compound, space group, method, remark, top optical phonon [cm-1]
rhombohedral Ba2CaAu, "R3m, rhombohedral", PBEsol, without LO-TO splitting, 150
rhombohedral Fr2HCl, "R-3m, rhombohedral", PET-MAD-S 1.6 (machine-learned potential), without LO-TO splitting, 390
monoclinic Ir2MnTe6, "C2/m, monoclinic", PBEsol, without LO-TO splitting, 252
tetragonal Ru4FeAl5, "P4/mmm, tetragonal", r²SCAN, doubtful; without LO-TO splitting, 361
triclinic Pb2AuI7, "P-1, triclinic", PBEsol, without LO-TO splitting, 187
Sr3RuC4, C2/m, PET-OMat-S (machine-learned potential), without LO-TO splitting, 1657
tetragonal NiZnAl4, "I4_1/amd, tetragonal", PBEsol, without LO-TO splitting, 338
tetragonal MoRh2Co, "I4/mmm, tetragonal", PBEsol, without LO-TO splitting, 231
BaPd2Sn2, P4/nmm, PET-MAD-S 1.6 (machine-learned potential), without LO-TO splitting, 164
monoclinic MgSbSe2Br, "C2/m, monoclinic", SevenNet-0 (machine-learned potential), without LO-TO splitting, 225
rhombohedral BaMgPdAl, "R3m, rhombohedral", MACE-MPA-0 (machine-learned potential), without LO-TO splitting, 280
monoclinic TiPd2Au4, "C2/m, monoclinic", PET-OMAD-S (machine-learned potential), without LO-TO splitting, 231